Calculated properties

SnNi in P6/mmm, hexagonal, (10-11)-oriented surface, t_film = 11.4 Å
functional: PBEsol
surface formation energy: 1.32 J/m2

CuBaPS4 in I-4, tetragonal, (100)-oriented surface, t_film = 10.1 Å
functional: HSE06
surface formation energy: 0.13 J/m2